Calculated properties

According to r2SCAN ΔSCF, a Ru atom (bonded to 9 Ru at 2.59 to 2.73 Å and 2 Hf at 3.15 to 3.27 Å; 2.2 Å from the defect's centre; in the electrode's outer plane) at an O vacancy (2.2 Å into the amorphous HfO2 from the electrode's outer plane) in a stack of amorphous HfO2 between Ru(0001) electrodes (remark: atoms' shifts narrowly missed their lab check; one small model of the interface; the stack has a lower, rebuilt form; includes a wider rearrangement of the stack) has an offset of the solid's Fermi-referenced Ru 3d binding energy from the vacuum-referenced Ru 3d ionization energy of gaseous RuO<sub>4</sub> of -15.60 eV and a shift in the ruthenium 3d binding energy from its average in the interior of the electrode in the structure without the defect of -0.46 eV.